Computed values

Formula  Space group  System  Method  Result
Ca3ZrTi2O9  P-3m1  -  DD-RSH-CAM  calculated bandgap energy 4.93 eV
Al3CuLiNiZr3  P-62c, #190  at 3 GPa  GGA-PBEsol  atomic volume 15.9 A^3/atom
SnCdSTe  I-4m2, #119  -  GGA-PBEsol  atomic volume 25.2 A^3/atom
Ta5W2  C2/m  -1% biaxial strain in the (001) plane  HSE  electronic density of states near the Fermi level (within about 0.2 eV) 0.705 states/eV per atom; elastic strain energy 4.325 meV per atom; average of the two in-plane principal stresses (tension taken as positive) -4.050 GPa